W2C (P-31m), O at a vacancy trap on the W sublattice, O coordination: 3 W + 1 C
functional: DFT-r2SCAN
remark: not checked against measurements
interstitial O–vacancy binding energy without zero-point correction (positive = attractive): 1.34 eV
ZPE-corrected binding energy of interstitial oxygen to the vacancy (positive for attraction): 1.35 eV

Nb4N3 (I4/mmm), O trapped at a vacancy of N, the lowest of the inequivalent N sites, O next to 6 Nb
functional: PBEsol on rescaled r2SCAN geometries
remark: not checked against measurements; the lowest interstitial has a host atom off its site, which may take a high barrier to reach; in the undisturbed crystal it would dissolve less, bind to vacancies more strongly and perhaps move faster
interstitial O–vacancy binding energy without zero-point correction (positive = attractive): 1.16 eV
O–vacancy binding energy (relative to interstitial O, positive for attraction, with r2SCAN ZPE correction): 1.16 eV